r2SCAN gives an O atom (bonded to 3 In and 1 Ga; to 2 In and 1 Ga without the defect; 2.83 Å from the defect) at interstitial H (charge -1; as H on metal; nearest metals Ga at 1.6 Å, In at 2.1 Å, Ga at 2.9 Å, Ga at 3.3 Å and Ga at 3.7 Å) in In-Ga-Zn oxide (amorphous, 2:1:1 metal atomic ratio) (remark: such values missed their lab check; a learned potential made the glass; usually not the lowest form at this charge; includes a lasting rearrangement of the glass) a ¹⁷O C_Q of 3.24 MHz and a quadrupolar asymmetry parameter η_Q of 0.72.